Computed values

r2SCAN+D3(BJ) run on trigonal CuAcTeO₆ (space group P312, No. 149), (112̄0) face, 5.2 Å slab finished: maximum atom-resolved spin moment = 0.000 μB
r2SCAN+rVV10 run on monoclinic CoNbHfSi₂ (space group C2/m, No. 12), (010) face, 7.6 Å slab finished: WF = 4.51 eV
HSE12s run on monoclinic CaGe₃S₄ (space group Pm, No. 6), neutral S vacancy (V_S) (site 4 of 4), simulation box of 32 atoms finished: calculated largest energy gap near the Fermi level = 0.823 eV, calculated HOMO-LUMO gap = 0.823 eV
rev-vdW-DF2 run on cubic GaRh₇ (space group Fm3̄m, No. 225), Si-on-Ga substitution (Si_Ga), substituted fraction x = 1/4 finished: density of states within about 0.4 eV of the Fermi energy = 1.052 states/eV per atom
LDA run on trigonal Zn₂HgS₂Te (space group P3m1, No. 156), P-on-Te substitution (P_Te) (next to 4 Zn), substituted fraction x = 1/8 (remark: doubtful: it includes the strain energy of another functional's geometry) finished: energy of substitution = 0.31 eV
MS1 run on hexagonal Au₃Ir₂Hf₃ (space group P6̄2m, No. 189), neutral Hf on the Ir site (Hf_Ir), pure-element reservoirs, 24-atom supercell (remark: doubtful: it includes the strain energy of another functional's geometry) finished: E_form = 2.96 eV
PBEsol run on triclinic GeSi₇ (space group P1, No. 1), neutral Ge on the Si site (Ge_Si) (site 5 of 14), 32-site supercell, μ_Si at the Si-rich limit (remark: doubtful) finished: E_form = -0.02 eV
PBEsol run on trigonal SrBa₂S₃ (space group P3̄m1, No. 164), (101̄0) face, 3.8 Å slab finished: surface formation energy = 0.77 J/m^2
r2SCAN run on MoFeRhNi (space group I-4m2), (100) surface, 7.3 Å film (remark: doubtful) finished: WF = 4.56 eV
MACE-MPA-0 (machine-learned potential) run on AlTa₂C MAX phase (space group P6₃/mmc, No. 194), Cr-on-Al substitution (Cr_Al), substituted fraction x = 1/8 finished: energy of substitution = 1.86 eV
r2SCAN run on rhombohedral barium titanate, Cr-on-Ti substitution (Cr_Ti), 11.1% Cr substitution (remark: doubtful: the run may have ended in a false, metastable or unconverged electronic or spin state) finished: calculated largest energy gap near the Fermi level = 1.739 eV, calculated HOMO-LUMO gap = 0.000 eV [expt.: undoped BaTiO3 (tetragonal, P4mm): band gap = 3.2 eV (approximate)]
BEEF-vdW run on hexagonal In₂ZnIr (space group P6₃/mmc, No. 194), (112̄0) face, 11.1 Å slab (remark: doubtful: it includes the strain energy of another functional's geometry) finished: surface formation energy = 0.79 J/m^2
PBEsol run on tetragonal CoIr₂Mn (space group I4̄m2, No. 119), (100) face, 7.3 Å slab (remark: doubtful) finished: WF = 4.99 eV
r2SCAN run on PtCu2Al2 (space group P3m1), (11-20) surface, 6.1 Å film finished: average nearest-neighbor distance ⟨d_NN⟩ = 2.462 Å, vertical distance between the film's topmost and bottommost nuclei = 4.257 Å, shortest interatomic distance d_min = 2.425 Å
PBEsol run on orthorhombic gadolinium sesquisulfide (Gd₂S₃) (space group Pnma, No. 62), As-on-S substitution (As_S) (site 3 of 3), substituted fraction x = 1/24 finished: energy of substitution = 2.79 eV
PBEsol run on orthorhombic CoFe₆MnB₄ (space group Cmm2, No. 35), neutral B vacancy (V_B) (next to 2 B and 8 Fe), simulation box of 36 atoms finished: density of states within about 0.4 eV of the Fermi energy = 0.996 states/eV per atom, spin polarization around the Fermi energy = 8.39 %, total spin moment m_s of the cell = 34.14 μB, maximum atom-resolved spin moment = 1.972 μB
HSE06 run on rhombohedral Ni₃Mg₂B (space group R3̄m, No. 166), Au-on-Ni substitution (Au_Ni), substituted fraction x = 1/12 finished: energy of substitution = 0.23 eV
r2SCAN run on Sb3AsS6, sheet (remark: doubtful) finished: electron affinity χ = 4.37 eV
PBEsol run on rhombohedral Sc₂PBi (space group R3m, No. 160) finished: formation energy per atom = -1.10 eV/atom
BEEF-vdW run on monoclinic Sn₂Hf₂S₇Se (space group Pm, No. 6), neutral Se on the Sn site (Se_Sn) (next to 6 S), pure-element reservoirs, 24-atom supercell (remark: doubtful: it includes the strain energy of another functional's geometry) finished: E_form = 1.97 eV
HSE06 run on trigonal SnInBaH (space group P3m1, No. 156), Ga-on-In substitution (Ga_In), 11.1% Ga substitution finished: calculated largest energy gap near the Fermi level = 0.782 eV, calculated HOMO-LUMO gap = 0.782 eV
rMS-RPBEl run on tetragonal RuMo₂Ti₂ (space group I4/mmm, No. 139), (110) face, 4.4 Å slab finished: density of states within about 0.2 eV of the Fermi energy = 1.166 states/eV per atom
MACE-MPA-0 (machine-learned potential) run on Rb2Cu2TiTe4 (space group C222), Mn substituting for Cu (site 2 of 2), 1 in 8 finished: energy of substitution = 0.17 eV
N12 run on Cu2GeS3 (space group Imm2), (100) surface, 7.5 Å film finished: ionisation energy = 5.12 eV